(0001)-oriented beta-Ge3N4 surface, 4.7 Å film | PBE+D3 | electron affinity (EA): 5.6 eV
4H diamond (C) in P63/mmc, no. 194, (0001) surface, 4.1 Å film, hydrogen-capped | DFT-PBEsol | valence band maximum below the vacuum level: 4.1 eV
In5P2AsSb2 in Cm, no. 8, neutral Sb-on-In antisite (Sb_{In}) (next to 3 P and 1 Sb), 30-atom cell, from the pure elements | SevenNet-0 (machine-learned potential) | formation energy: 0.8 eV
Cs2AgInCl6 double perovskite in Fm-3m, no. 225 | revPBE | formation energy: -1.5 eV per atom